Calculations on a neutral As vacancy (VAs) (site 1 of 6) in InAlAs2 [P1, No. 1] (simulation box of 24 atoms) with hybrid DFT (HSE06) (remark: doubtful) yield a total spin magnetic moment of the cell of 0.500 Bohr magnetons and a maximum local spin moment of 0.049 Bohr magnetons.

With optB88-vdW, we obtain for H replacing O (HO) in RbSO2F [P2_1/m, No. 11] (H doping level: 25%) (remark: doubtful) a total spin magnetic moment of the cell of 0.200 Bohr magnetons and a maximum local spin moment of 0.079 Bohr magnetons.

With DFT-PBEsol, we obtain for K substituting for Ba (site 3 of 3) in Ba4Nb2O9 [P63/m] (1 in 8) a total spin magnetic moment of the cell of 1 Bohr magnetons and a maximum local spin moment of 0.109 Bohr magnetons.

With HSEsol, we obtain for a neutral Se-on-Pb antisite (SePb) (site 3 of 3) in Pb5Sn3Se8 [P2/m, No. 10] (simulation box of 32 atoms) (remark: doubtful) a total spin magnetic moment of the cell of 2 Bohr magnetons.

Calculations on Al replacing Ge (AlGe) in GeSi5N8 [R-3m, No. 166] (1 in every 4 substituted) with DFT-PBE (remark: doubtful) yield a total spin magnetic moment of the cell of 0.062 Bohr magnetons and a maximum local spin moment of 0.003 Bohr magnetons.

With DFT-PBE, we obtain for Hg replacing Ga (HgGa) in ScGaO3 [R3c, No. 161] (1 in every 8 substituted) a total spin magnetic moment of the cell of 0.998 Bohr magnetons and a maximum local spin moment of 0.111 Bohr magnetons.

With DFT-PBEsol, we obtain for a neutral Zr vacancy (VZr) (site 1 of 2) in HfZr3O8 [P-4m2, No. 115] (simulation box of 48 atoms) a total spin magnetic moment of the cell of 4.001 Bohr magnetons and a maximum local spin moment of 0.537 Bohr magnetons.

Calculations on a neutral Hf vacancy in HfO2 [Pca21] (24-atom cell) with DFT-PBE (remark: doubtful: the moment doesn't fit the electron count, so bands are partly filled on this k-mesh) yield a total spin magnetic moment of the cell of 3.002 Bohr magnetons and a maximum local spin moment of 0.517 Bohr magnetons.

Calculations on a neutral Cd vacancy (VCd) in stannite Cu2CdSnS4 (simulation box of 32 atoms) with DFT-PBE (remark: doubtful: the moment doesn't fit the electron count, so bands are partly filled on this k-mesh) yield a total spin magnetic moment of the cell of 0.863 Bohr magnetons and a maximum local spin moment of 0.051 Bohr magnetons.

Calculations on Fe substituting for Ni in NiO [R-3m] (1 in 14) with PBE+U yield a total spin magnetic moment of the cell of 2 Bohr magnetons and a maximum local spin moment of 3.519 Bohr magnetons.

Calculations on Pb replacing Bi (PbBi) in α-BiFeO3 (1 in every 6 substituted) with AM05 yield a total spin magnetic moment of the cell of 1 Bohr magnetons and a maximum local spin moment of 3.629 Bohr magnetons.

Calculations on N replacing O (NO) (site 5 of 8) in SiO2 [P1, No. 1] (N doping level: 6.25%) with DFT-PBEsol yield a total spin magnetic moment of the cell of 1 Bohr magnetons and a maximum local spin moment of 0.524 Bohr magnetons.

Calculations on Sb substituting for Zr (site 1 of 4) in ZrSiC2 [R3m] (25% Sb) with DFT-PBEsol (remark: doubtful) yield a total spin magnetic moment of the cell of 0.156 Bohr magnetons and a maximum local spin moment of 0.055 Bohr magnetons.

Calculations on Cu replacing Mg (CuMg) (site 2 of 2) in kotoite-type Mg3B2O6 (1 in every 12 substituted) with vdW-DF yield a total spin magnetic moment of the cell of 1 Bohr magnetons and a maximum local spin moment of 0.562 Bohr magnetons.

Calculations on As replacing S (AsS) (site 2 of 3) in Sn4S7Se [R3m, No. 160] (1 in every 14 substituted) with DFT (LDA) (remark: doubtful: the moment doesn't fit the electron count, so bands are partly filled on this k-mesh) yield a total spin magnetic moment of the cell of 0.561 Bohr magnetons and a maximum local spin moment of 0.113 Bohr magnetons.

With DFT-PBEsol, we obtain for a neutral Zn-on-In antisite (ZnIn) in ZnIn2S4 [I4_1/amd, No. 141] (simulation box of 28 atoms) (remark: doubtful: the moment doesn't fit the electron count, so bands are partly filled on this k-mesh) a total spin magnetic moment of the cell of 0.559 Bohr magnetons and a maximum local spin moment of 0.050 Bohr magnetons.

With DFT-PBE, we obtain for a neutral Si vacancy (next to 3 Ge and 1 Si) in SiGe [Pmc21] (24-atom cell) a total spin magnetic moment of the cell of 0.001 Bohr magnetons and a maximum local spin moment of 0.000 Bohr magnetons.

With PBEsol+D3, we obtain for Pb replacing Cu (PbCu) in CuHFCl [R3m, No. 160] (1 in every 8, with -1% equibiaxial strain parallel to (0001) in the ordered crystal's frame) (remark: doubtful: the moment doesn't fit the electron count, so bands are partly filled on this k-mesh) a total spin magnetic moment of the cell of 0.778 Bohr magnetons and a maximum local spin moment of 0.145 Bohr magnetons.

With DFT-PBEsol, we obtain for N replacing O (NO) (site 1 of 3) in B-Ta2O5 (N doping level: 10%) a total spin magnetic moment of the cell of 1 Bohr magnetons and a maximum local spin moment of 0.449 Bohr magnetons.

Calculations on Bi replacing Cd (BiCd) in ZnCdTe2 [P-4m2, No. 115] (Bi doping level: 25%) with mBJ (remark: doubtful: the moment doesn't fit the electron count, so bands are partly filled on this k-mesh) yield a total spin magnetic moment of the cell of 0.843 Bohr magnetons and a maximum local spin moment of 0.379 Bohr magnetons.

With PBE+D3(BJ), we obtain for a neutral Li vacancy (VLi) in LiGaS2 [R3m, No. 160] (simulation box of 28 atoms) a total spin magnetic moment of the cell of 0.998 Bohr magnetons and a maximum local spin moment of 0.159 Bohr magnetons.

Calculations on a neutral N self-interstitial (N_i) in GeSi2N4 [Cc, No. 9] (simulation box of 28 atoms) with DFT-PBEsol yield a total spin magnetic moment of the cell of 1 Bohr magnetons and a maximum local spin moment of 0.298 Bohr magnetons.

With DFT-PBE, we obtain for Sb substituting for Se in a sheet of GePtS2Se2 (1 in 12) (remark: doubtful: the moment doesn't fit the electron count, so bands are partly filled on this k-mesh) a total spin magnetic moment of the cell of 0.505 Bohr magnetons and a maximum local spin moment of 0.085 Bohr magnetons.

Calculations on In replacing Hf (In_Hf) (site 2 of 2) in Hf2TiVO8 [Pm, No. 6] (1 in every 4 substituted) with DFT-PBE yield a total spin magnetic moment of the cell of 0.999 Bohr magnetons and a maximum local spin moment of 0.489 Bohr magnetons.